1. Be7O4N2 (P63/mmc, No. 194): r2SCAN+rVV10 bulk modulus 223 GPa
2. Al2MoO5 (P63/mmc, No. 194): r2SCAN net spin moment 0.00 μ_B/atom
3. In2RuO6 (P21212, No. 18): r2SCAN maximum local moment m_max 1.08 Bohr magnetons, μ_0M_s 0.21 T, spin polarization ratio at the Fermi energy (absolute value) 100 %, ferromagnetic stabilization energy relative to the lowest competing magnetic order 4 meV per magnetic atom
4. SrSnO2 (P21/c, No. 14): r2SCAN computed min. direct gap 2.41 eV
5. NbVMn4 (F-43m, No. 216), (311)-oriented surface, without spin polarization: PBEsol surface energy γ 3.34 J m-2
6. Mn2WO6 (P321, No. 150): r2SCAN+U crystal density 6.66 g/cm³, formation energy with respect to competing phases 57 meV/atom
7. Ca3TbAlTi3O12 (Ia-3, No. 206): B3LYP (remark: 4f moments left out) net spin moment 0.00 μ_B/atom
8. Th2Pt2Cd (P4/mbm, No. 127): r2SCAN atomic volume 24.0 Å^3/atom
9. ordered Sc0.5Ga0.5N (R-3m, No. 166): r2SCAN computed band gap 1.84 eV
10. V2CuSn (P4/mmm, No. 123): r2SCAN maximum local moment m_max 1.30 Bohr magnetons, μ_0M_s 0.00 T, spin polarization ratio at the Fermi energy (absolute value) 0.00 %
11. Zn2Ti2O5 (P-3m1, No. 164): r2SCAN+U atomic volume 13.7 Å^3/atom
12. Fe7As17 (C2/m, No. 12), (24-1)-oriented surface: r2SCAN vacuum work function 4.98 eV
13. Ta2O5(CO2) (P-1, No. 2): r2SCAN+rVV10 atomic volume 14.2 Å^3/atom
14. Co2NbMoS6 (C2/m, No. 12): r2SCAN+rVV10 crystal density 5.10 g/cm³, formation energy with respect to competing phases 20 meV/atom, cohesive energy (E_coh) 5.01 eV atom⁻¹, electronic density of states at the Fermi level N(EF) 0.22 per eV per atom
15. Ag2CrSi (P4/nmm, No. 129): r2SCAN crystal density 8.44 g/cm³, formation energy with respect to competing phases 71 meV/atom, cohesive energy (E_coh) 3.52 eV atom⁻¹, electronic density of states at the Fermi level N(EF) 0.31 per eV per atom
16. Pd9Pb (Cmmm, No. 65), (110)-oriented surface: r2SCAN vacuum work function 4.71 eV